Simulation summary

Crystal; Space group; Case; Method; Result
K3Cu3As2(0001) surface; R-3m; -; r²SCAN+rVV10; surface energy γ 0.4 J/m²
CuHg2GaS4; I-42m; -; DFT-HSE06; calculated VBM–CBM gap 1.1 eV
Li3RhAl4(1 1 6) surface; I4/mmm; -; DFT-r2SCAN; surface energy γ 1.1 J/m²
NbRh6Be5; Immm; -; DFT-r2SCAN; calculated VBM–CBM gap 0.0 eV
anti-Ruddlesden–Popper Ba4As2O; I4/mmm; -; DFT-HSE06; calculated Eg^dir 1.26 eV
TiCrAs; P-62m; compare: mixture; LDA against the same mixture relaxed again; LDA energy relative to the mixture of competing phases 3 meV atom⁻¹
NiV2Te2O10; P-1; -; r²SCAN+U, under hydrostatic pressure; bulk modulus under hydrostatic pressure 65 GPa
In2GeTe; I-42d; -; a learned potential, quasi-harmonic to first order, on a structure that the potential relaxed and DFT didn't; MLIP-predicted c-axis CTE at 300 K 5.5 10⁻⁶/K
TiNb4S8(0001) surface; P63/mmc; -; r²SCAN+rVV10; surface energy γ 1.0 J/m²
ZnAlON; Pca21; -; DFT-r2SCAN; formation energy from the elements -1.7 eV per atom
Y2Pd12Ge7(21-30) surface; P-3; -; DFT-r2SCAN; surface energy γ 1.3 J/m²
Fe4Ta2O9; Cc; -; r²SCAN+U; atomic volume 11 Å³ per atom